[MS0] Pb2STe(11-20) surface in R3m, 10.6 Å thick layer: electron affinity = 3.4 eV
[PBEsol+D3(BJ)] MgCdI4 in P2/m, free-standing 2D crystal, layer count 2: electron affinity = 4.2 eV